Computed values

We ran r2SCAN on an In atom (bonded to 6 O; 3.60 Å from the defect) at interstitial H (charge +1; as a hydroxyl; nearest metals Ga at 2.5 Å, In at 2.7 Å, Ga at 2.9 Å, Ga at 3.2 Å and In at 3.2 Å) in amorphous indium-gallium oxide (3:1 In:Ga) (remark: such values missed their lab check, which had only other elements; a learned potential made the glass) and found that its quadrupole coupling C_Q of ¹¹⁵In is -167 MHz and its field-gradient asymmetry η is 0.50.